Simulation summary

EuPd₂Si₂ [No. 139]; B3LYP; enthalpy of formation: -0.73 eV per atom
K₂WO₄ [No. 12]; SCAN; enthalpy of formation: -2.38 eV per atom; vs observed: formation enthalpy -1510.3 kJ/mol
BiCu₃S₃ [No. 19]; PBE0; enthalpy of formation: -0.34 eV per atom; vs observed: formation enthalpy -209.9 kJ/mol (298 K, EMF)
cubic LuH₂; BEEF-vdW; enthalpy of formation: -0.58 eV per atom; vs observed: formation enthalpy -208 kJ/mol
kesterite Cu₂ZnGeSe₄; rev-vdW-DF2; enthalpy of formation: -0.34 eV per atom
Na₂MnGe₂Se₆ [No. 140]; HSE06 hybrid DFT; enthalpy of formation: -0.76 eV per atom
Ag₂In₂GeSe₆ [No. 9]; GGA-PBE; enthalpy of formation: -0.36 eV per atom
Ba₂ZnSi₂O₇ [No. 15]; r2SCANh; enthalpy of formation: -3.03 eV per atom